RbNaS in P-6m2 by DFT (LDA) => calculated band gap 1.77 eV
Ti2C in Fd-3m by MS-PBEl => electronic DOS in a window of about ±0.4 eV centered on the Fermi energy 0.524 states/eV per atom